First-principles data

Crystal & Symmetry & Theory & B0 [GPa] \\
\hline
Ba2Cu3AuAs4 & P-4m2 & DFT (r2SCAN) & 75 \\
La₄N₂Se₂S & C2/m, no. 12 & DFT (r2SCAN) & 57 \\
Cu₂InAlSe₄ & I4̄, no. 82 & DFT (r2SCAN) & 66 \\
K2MnF5·H2O & P21/m & r2SCAN+U & 21 \\
BaIn8 & I4/mmm & DFT (r2SCAN) & 34 \\
AgZn₂InS₄ & I4̄2m, no. 121 & DFT (r2SCAN) & 69 \\
SrMg3Sn2 & C2/m & DFT (r2SCAN) & 39 \\
HfZn & Pm3̄m, no. 221 & DFT (r2SCAN) & 126 \\
Ca₅In₂P₆ & Pbam, no. 55 & DFT (r2SCAN) & 58 \\
CuAg₂Au₅ & I4/mmm, no. 139 & DFT (r2SCAN) & 140 \\
Zr₂NbSn & P4/mmm, no. 123 & DFT (r2SCAN) & 119 \\
Nb2Co5Ir & Amm2 & DFT (r2SCAN) & 206 \\
La₂InBi & Cmcm, no. 63 & r2SCAN+rVV10 & 50 \\
La3YPt4 & P-1 & DFT (r2SCAN) & 94 \\
BiMg₂ScO₆ & R3, no. 146 & DFT (r2SCAN) & 153 \\
Y₂IrZn & P2₁/m, no. 11 & DFT (r2SCAN) & 86 \\